Computed values

| Crystal | Space group | Case | Method | Lowest zone-center optical phonon frequency (negative if imaginary) [cm⁻¹] |
|---|---|---|---|---|
| barium gallium niobium oxide (Ba2GaNbO6) | P4/mmm | ε_[100] = -2.4%, uniaxial | DFT-HSE06 | -165.8 |